Computed values

DD-r2SCANH gives TiLiNaF₆ (P312, no. 149) a calculated electronic band gap of 10.4 eV.
vdW-DF3-opt1 gives VKBr₅Cl (Imm2, no. 44) a calculated electronic band gap of 0.4 eV.
PBE0 predicts that Ge₇S₅SeTe (R3m, no. 160) (remark: doubtful: it relaxed to a cell whose proportions differ from the given one's by over 8%) has a calculated electronic band gap of 1.0 eV.
HISS gives Zn₃Fe₃Ru₂OsTa₃ (Imm2, no. 44) a calculated electronic band gap of 0.0 eV.